First-principles data

C5 Fe1 Se5 (No. 15)
functional: rev-vdW-DF2
computed min. direct gap: 1.670 eV

Cd5 S3 Te2 (No. 44), +0.75% biaxial strain in the (010) plane
functional: HSE06 hybrid DFT
longest Cd bond length in the first coordination shell: 2.830 Å
out-of-plane strain normal to (010): -0.670 %

C22H12Se4 (P-1)
functional: rev-vdW-DF2
effective mass of electrons: 1.99 m_e

Al1 Mn1 Sn1 (No. 129), spins up-down-up-down
functional: WC
total magnetic moment per atom: 0.0 μ_B/atom

Ba2 Ga1 O6 V1 (No. 225)
functional: HSE06 hybrid DFT
computed bandgap: 2.9 eV

Co2 Fe1 N1 Pt1 (No. 123)
functional: SevenNet-0 (machine-learned potential)
formation energy: -0.1 eV atom⁻¹

La4NbAs2Te (P2/m)
functional: DFT (PBEsol)
volume: 29 Å3/atom

Al1 Co1 Mo1 Ru1 (No. 47)
functional: BEEF-vdW
total magnetic moment per atom: 0.4 μ_B/atom

Br4 Cl2 In2 Pd1 (No. 139), -1.5% uniaxial strain along [001]
functional: DFT (PBEsol)
volume: 26 Å3/atom

C4 Ta1 Ti3 (No. 221)
functional: r2SCAN meta-GGA
volume: 10 Å3/atom

Hf2 N1 Pd1 (No. 63)
functional: r2SCAN meta-GGA
volume: 15 Å3/atom

CaLuSi2 (Amm2)
functional: r2SCAN meta-GGA
density of states N(E) averaged over approximately E_F ± 0.2 eV: 0.479 states/eV per atom
Fermi velocity averaged over the Fermi surface: 4.276 10⁵ m/s
modulus of rigidity (Hill average): 56.98 GPa
VRH-averaged elastic modulus E: 137.0 GPa
ν_H: 0.202
longitudinal wave velocity of the polycrystalline aggregate: 5.399 km s⁻¹

In1 Sc1 Te2 (No. 166)
functional: r2SCAN meta-GGA
cell length a: 4.232 Å
unit cell dimension c: 23.86 Å
ρ: 5.586 g/cc
avg. NN distance r_NN: 3.059 Å

BaMg5Ga2 (Immm)
functional: r2SCAN meta-GGA
remark: doubtful: it includes the strain energy of another functional's geometry
formation energy: -0.3 eV atom⁻¹

MgHg3S4 (R3m), +2.4% biaxial strain in the (0001) plane
functional: evGW0@r2SCAN
computed min. direct gap: 0.704 eV

Ge1 Mn5 (No. 189)
functional: r2SCAN meta-GGA
formation energy: 0.4 eV atom⁻¹

C₁₈H₁₀Cl₂O₂S₂ (No. 2), +1.5% uniaxial strain along [100], other dimensions held
functional: r2SCAN+D3(BJ)
remark: doubtful
effective mass of electrons: 5.29 m_e

SiSSe (P21/c), +2% uniaxial strain along [001], other dimensions held
functional: LC-ωPBE
computed min. direct gap: 8.969 eV
median energy of optical excitations: 13.07 eV

IrCo2NiSi4 (Pmmm)
functional: r2SCAN meta-GGA
formation energy: -0.3 eV atom⁻¹

Cl2 Hg1 Mn1 (No. 12)
functional: HSE06 hybrid DFT
total magnetic moment per atom: 0.0 μ_B/atom

Ba2AlNbO6 (Fm-3m), +1% biaxial strain in the (111) plane
functional: DFT (PBEsol)
volume: 13 Å3/atom

Lu1 Mg3 N3 O3 Sc2 (No. 12)
functional: r2SCAN meta-GGA
computed min. direct gap: 1.149 eV

Sb2STe2 (Imm2), on the lattice of Ga2STe2
functional: r2SCAN meta-GGA
avg. NN distance r_NN: 2.713 Å
mean first-shell distance at the Sb site: 2.593 Å

Cs1 F6 Sc1 Zn1 (No. 149)
functional: HSE06 hybrid DFT
computed min. direct gap: 7.893 eV

Ag4Ge2S4TeSe (Cm), -1% biaxial strain in the (001) plane
functional: PET-MAD-S 1.6 (machine-learned potential)
volume: 24 Å3/atom

Ba1 O6 Sb2 Sr1 (No. 8)
functional: DFT-LDA
remark: doubtful
direction-averaged hole mass m_h (harmonic mean): 0.748 m_e

Cd2 Hg1 Se1 Te2 (No. 44)
functional: HSE06 hybrid DFT
formation energy: -0.3 eV atom⁻¹

Co1 Ni3 Sn2 Y4 (No. 8), -1.5% biaxial strain in the (010) plane, other dimensions held
functional: DFT (PBEsol)
density of states N(E) averaged over approximately E_F ± 0.2 eV: 0.651 states/eV per atom
strain energy E_s: 6.380 meV/atom
average in-plane stress (tensile positive): -3.620 GPa

C6 Cr1 Si4 W1 (No. 156), +2.4% biaxial strain in the (0001) plane, other dimensions held
functional: r2SCAN meta-GGA
total magnetic moment per atom: 0.2 μ_B/atom

MnFeAu4Ga2 (P4/mmm), on the lattice of MnFePt4Ga2
functional: DFT (PBEsol)
density of states N(E) averaged over approximately E_F ± 0.2 eV: 0.715 states/eV per atom
DOS spin polarization near E_F: -51.38 %
largest local magnetic moment (spin contribution): 3.480 Bohr magnetons
E_MAE (easy axis > 0): 0.027 meV/atom
magneto-crystalline anisotropy energy (MAE) per volume (positive values favour an easy axis): 0.302 MJ/m³
orbital moment of the most magnetic element: -0.035 Bohr magnetons

Ge6 S1 Se2 Te3 (No. 12), at 1.5 GPa
functional: r2SCAN meta-GGA
volume: 23 Å3/atom

C₆HBr₂N₃O₆ (No. 5), at 4.5 GPa
functional: HSE06+D3(BJ)
remark: without LO-TO splitting
highest phonon wavenumber at q = 0 (without LO–TO splitting): 3298 cm⁻¹